{"compound": "trigonal TiMo2Si2C5", "space_group": "P3m1", "method": "MACE-MPA-0 (machine-learned potential)", "lowest optical phonon at the zone centre (negative if imaginary) [cm⁻¹]": -77.82}